Calculated properties

We ran r2SCAN with semicore states on an O atom (bonded to 4 Ga at 1.90 to 2.10 Å) in non-crystalline Ga$_{2}$O$_{3}$ (defect-free, melt-quenched sample 1) (remark: such values missed their lab check; a learned potential made the glass) and found that its electric quadrupole coupling constant C_Q of the O-17 nucleus is -4.40 MHz.
When an O atom (bonded to 2 In and 2 Zn at 2.12 to 2.17 Å) in amorphous multicomponent oxide with In, Ga and Zn cations in a mole ratio of 1:1:2 (defect-free, melt-quenched sample 2) is calculated with r2SCAN with semicore states (remark: such values missed their lab check; a learned potential made the glass), the electric quadrupole coupling constant C_Q of the O-17 nucleus is 3.80 MHz.
When an O atom (bonded to 1 In, 1 Ga and 1 Zn; 3.83 Å from the defect) at interstitial H (charge -1; as a hydroxyl; nearest metals Ga at 2.3 Å, Zn at 2.5 Å, Zn at 2.6 Å, In at 3.0 Å and Zn at 3.1 Å) in amorphous InGaZnO4 (cooled at 3 K/ps) is calculated with r²SCAN (remark: such values missed their lab check; a learned potential made the glass; it may ionize in a larger cell; metals trap two of the electrons, and in HSE06 such forms are almost never as stable as charge +1), the electric quadrupole coupling constant C_Q of the O-17 nucleus is 5.83 MHz and the EFG asymmetry parameter η is 0.36.
We ran r²SCAN on an O atom (of a hydroxyl; neighbours Ga at 1.89 Å (which has 4 O), Ga at 2.00 Å (5 O); H at 0.973 Å; 0.97 Å from the defect) at an O vacancy holding two H (charge +2; as one H on metal and a hydroxyl; the missing O was bonded to 4 Ga; nearest metals Ga at 1.8 Å, Ga at 2.0 Å, Ga at 2.2 Å, Ga at 2.2 Å and Ga at 3.3 Å) in a-InGaO (In:Ga = 1:2) (remark: such values missed their lab check; a learned potential made the glass) and found that its electric quadrupole coupling constant C_Q of the O-17 nucleus is 7.56 MHz and its EFG asymmetry parameter η is 0.60.
When an O atom (bonded to 2 In and 2 Zn; 3.74 Å from the defect) at an O vacancy holding two H (charge 0; as two H on metals; the missing O was bonded to 4 In; nearest metals In at 2.2 Å, In at 2.2 Å, In at 2.2 Å, In at 2.3 Å and In at 3.7 Å) in amorphous multicomponent oxide with In, Ga and Zn cations in a mole ratio of 4:1:1 is calculated with r²SCAN (remark: such values missed their lab check; a learned potential made the glass; includes a lasting rearrangement of the glass), the electric quadrupole coupling constant C_Q of the O-17 nucleus is 2.56 MHz and the EFG asymmetry parameter η is 0.74.
We ran LAK on r2SCAN geometries on an O atom (bonded to 1 In and 3 Zn at 1.94 to 2.29 Å) in a-InZnO (In:Zn = 1:1) (defect-free, melt-quenched sample 1) (remark: such values missed their lab check; a learned potential made the glass) and found that its electric quadrupole coupling constant C_Q of the O-17 nucleus is -2.11 MHz.
When an O atom (bonded to 2 Ga and 1 Zn; 2.47 Å from the defect) at interstitial H (charge -1; as H on metal; nearest metals Ga at 1.8 Å, In at 2.0 Å, Zn at 2.4 Å, In at 2.5 Å and Ga at 2.8 Å) in amorphous multicomponent oxide with In, Ga and Zn cations in a mole ratio of 3:2:1 is calculated with r²SCAN (remark: such values missed their lab check; a learned potential made the glass; usually not the lowest form at this charge; includes a lasting rearrangement of the glass; the sign means little, as η is near 1), the electric quadrupole coupling constant C_Q of the O-17 nucleus is -3.70 MHz and the EFG asymmetry parameter η is 0.94.
We ran HSE06 on r2SCAN geometries on an O atom (bonded to 2 In and 1 Ga; 2.86 Å from the defect) at an O vacancy (charge +2; the missing O was bonded to 1 In and 2 Ga; nearest metals Ga at 2.1 Å, In at 2.3 Å, Ga at 2.8 Å, In at 3.4 Å and Ga at 3.4 Å) in a-InGaO (In:Ga = 3:1) (remark: such values missed their lab check; a learned potential made the glass; includes a lasting rearrangement of the glass) and found that its electric quadrupole coupling constant C_Q of the O-17 nucleus is 6.44 MHz.
When an O atom (bonded to 4 In at 2.15 to 2.27 Å) in amorphous multicomponent oxide with In, Ga and Zn cations in a mole ratio of 2:1:1 (defect-free, melt-quenched sample 3) is calculated with HSE06 on r2SCAN geometries (remark: such values missed their lab check; a learned potential made the glass; the sign means little, as η is near 1), the electric quadrupole coupling constant C_Q of the O-17 nucleus is 1.80 MHz.
We ran LAK on r2SCAN geometries on an O atom (bonded to 1 In and 3 Zn at 1.91 to 2.25 Å) in amorphous multicomponent oxide with In, Ga and Zn cations in a mole ratio of 1:1:4 (defect-free, melt-quenched sample 2) (remark: such values missed their lab check; a learned potential made the glass; the sign means little, as η is near 1) and found that its electric quadrupole coupling constant C_Q of the O-17 nucleus is -0.64 MHz.
When an O atom (bonded to 4 In; 3.43 Å from the defect) at an O vacancy holding one H (charge +1; as H on metal; the missing O was bonded to 3 In; nearest metals In at 1.6 Å, In at 2.2 Å, In at 2.4 Å, In at 3.1 Å and In at 3.8 Å) in amorphous In2O3 is calculated with LAK on r2SCAN geometries (remark: such values missed their lab check; a learned potential made the glass; includes a lasting rearrangement of the glass; the sign means little, as η is near 1), the electric quadrupole coupling constant C_Q of the O-17 nucleus is 1.73 MHz.
We ran r2SCAN with semicore states on an O atom (bonded to 2 In and 2 Zn at 2.06 to 2.14 Å) in amorphous In-Ga-Zn oxide (In:Ga:Zn = 5:1:3) (defect-free, quenched sample 4) (remark: such values missed their lab check; a learned potential made the glass) and found that its electric quadrupole coupling constant C_Q of the O-17 nucleus is -1.72 MHz.
When an O atom (bonded to 2 Ga and 1 Zn; 3.04 Å from the defect) at interstitial H (charge -1; as H on metal; nearest metals Ga at 1.6 Å, Zn at 1.8 Å, Ga at 2.9 Å, Ga at 3.2 Å and Zn at 3.2 Å) in a-GaZnO (Ga:Zn = 2:1) is calculated with LAK on r2SCAN geometries (remark: such values missed their lab check; a learned potential made the glass; usually not the lowest form at this charge; includes a lasting rearrangement of the glass), the electric quadrupole coupling constant C_Q of the O-17 nucleus is 4.71 MHz.
When an O atom (neighbours Ga at 2.01 Å (which has 5 O), In at 2.19 Å (5 O), In at 2.21 Å (6 O), Ga at 2.31 Å (4 O); 2.3 Å from the defect) at an O vacancy holding one H (charge +1; as H on metal; the missing O was bonded to 3 In and 1 Ga; nearest metals Ga at 1.8 Å, In at 2.3 Å, In at 2.4 Å, Ga at 3.2 Å and In at 3.3 Å) in a-InGaO (In:Ga = 1:1) is calculated with LAK on r2SCAN geometries (remark: such values missed their lab check; a learned potential made the glass), the electric quadrupole coupling constant C_Q of the O-17 nucleus is 3.11 MHz and the EFG asymmetry parameter η is 0.78.
We ran r²SCAN on an O atom (bonded to 2 Ga and 1 Zn; 3.41 Å from the defect) at an O vacancy (charge 0; the missing O was bonded to 2 Ga and 2 Zn; nearest metals Zn at 1.6 Å, Ga at 1.6 Å, Zn at 2.2 Å, Ga at 2.3 Å and Ga at 3.2 Å) in amorphous Ga-Zn oxide (Ga:Zn = 5:1) (remark: such values missed their lab check; a learned potential made the glass) and found that its electric quadrupole coupling constant C_Q of the O-17 nucleus is 3.32 MHz and its EFG asymmetry parameter η is 0.75.
We ran HSE06 on r2SCAN geometries on an O atom (bonded to 1 In and 3 Zn at 1.92 to 2.58 Å) in a-InZnO (In:Zn = 1:3) (defect-free, melt-quenched sample 1) (remark: such values missed their lab check; a learned potential made the glass) and found that its electric quadrupole coupling constant C_Q of the O-17 nucleus is 4.24 MHz.
We ran r²SCAN on an O atom (bonded to 2 In and 2 Zn; 3.59 Å from the defect) at an O vacancy (charge +2; the missing O was bonded to 1 Ga and 2 Zn; nearest metals Zn at 2.0 Å, Ga at 2.1 Å, Zn at 2.3 Å, In at 3.5 Å and Ga at 3.6 Å) in amorphous In-Ga-Zn oxide (In:Ga:Zn = 4:2:3) (remark: such values missed their lab check; a learned potential made the glass) and found that its electric quadrupole coupling constant C_Q of the O-17 nucleus is 3.05 MHz and its EFG asymmetry parameter η is 0.86.
We ran r²SCAN on an O atom (bonded to 3 Ga; 2.91 Å from the defect) at an O vacancy holding one H (charge +1; as H on metal; the missing O was bonded to 1 In and 2 Ga; nearest metals Ga at 1.8 Å, In at 2.2 Å, Ga at 2.3 Å, Ga at 3.4 Å and Ga at 3.7 Å) in a-InGaO (In:Ga = 1:5) (remark: such values missed their lab check; a learned potential made the glass) and found that its electric quadrupole coupling constant C_Q of the O-17 nucleus is 6.60 MHz and its EFG asymmetry parameter η is 0.28.
When an O atom (bonded to 4 Zn at 1.95 to 2.04 Å) (the lower in coupling of 2 such) in amorphous In-Zn oxide (In:Zn = 1:5) (defect-free, quenched sample 1) is calculated with r²SCAN (remark: such values missed their lab check; a learned potential made the glass), the electric quadrupole coupling constant C_Q of the O-17 nucleus is -2.14 MHz and the EFG asymmetry parameter η is 0.57.
When an O atom (bonded to 2 Ga and 1 Zn at 1.85 to 2.06 Å) in amorphous multicomponent oxide with In, Ga and Zn cations in a mole ratio of 1:3:2 (defect-free, melt-quenched sample 4) is calculated with r2SCAN with semicore states (remark: such values missed their lab check; a learned potential made the glass), the electric quadrupole coupling constant C_Q of the O-17 nucleus is -4.45 MHz.
We ran r²SCAN on an O atom (bonded to 4 In; 3.75 Å from the defect) at an O vacancy holding one H (charge -1; as H on metal; the missing O was bonded to 3 In; nearest metals In at 1.8 Å, In at 2.0 Å, In at 2.5 Å, Zn at 2.6 Å and In at 3.6 Å) in amorphous multicomponent oxide with In, Ga and Zn cations in a mole ratio of 3:1:1 (remark: such values missed their lab check; a learned potential made the glass; metals trap two of the electrons, and in HSE06 such forms are almost never as stable as charge +1) and found that its electric quadrupole coupling constant C_Q of the O-17 nucleus is -1.30 MHz and its EFG asymmetry parameter η is 0.66.
We ran r²SCAN on an O atom (bonded to 1 Ga and 3 Zn at 1.84 to 2.16 Å) in amorphous multicomponent oxide with In, Ga and Zn cations in a mole ratio of 3:1:2 (defect-free, melt-quenched sample 4) (remark: such values missed their lab check; a learned potential made the glass) and found that its electric quadrupole coupling constant C_Q of the O-17 nucleus is -3.66 MHz and its EFG asymmetry parameter η is 0.25.
When an O atom (bonded to 4 Zn; 2.86 Å from the defect) at an O vacancy holding one H (charge +1; as H on metal; the missing O was bonded to 4 Zn; nearest metals Zn at 1.7 Å, Zn at 2.1 Å, Zn at 2.7 Å, Zn at 2.7 Å and Ga at 3.2 Å) in amorphous Ga-Zn oxide (Ga:Zn = 1:5) is calculated with r²SCAN (remark: such values missed their lab check; a learned potential made the glass), the electric quadrupole coupling constant C_Q of the O-17 nucleus is -2.45 MHz and the EFG asymmetry parameter η is 0.67.
When an O atom (bonded to 1 In and 2 Ga at 1.90 to 2.06 Å) in amorphous multicomponent oxide with In, Ga and Zn cations in a mole ratio of 2:2:1 (defect-free, melt-quenched sample 3) is calculated with LAK on r2SCAN geometries (remark: such values missed their lab check; a learned potential made the glass), the electric quadrupole coupling constant C_Q of the O-17 nucleus is 5.21 MHz.